First-principles data

With r²SCAN, we obtain for RaPbTeO6 (P312) a Te 5p orbital occupancy per atom of 1.2, an occupied Te 5p band center relative to the valence band maximum of -4.57 eV, an O 2p orbital occupancy per atom of 5.0 and an occupied O 2p band center relative to the valence band maximum of -1.84 eV.

With r²SCAN, we obtain for hexagonal Sn6Mn6Ti (P6/mmm) a volume of 19 Å³/atom.